First-principles data

YInN2 (P4/mmm)
functional: WC
remark: doubtful: it includes the strain energy of another functional's geometry
mixing energy relative to YN and InN in the Fm-3m structure: 43.13 meV per atom

cubic Y3InN4 (Pm-3m)
functional: WC
remark: doubtful: it includes the strain energy of another functional's geometry
mixing energy relative to YN and InN in the Fm-3m structure: 30.10 meV per atom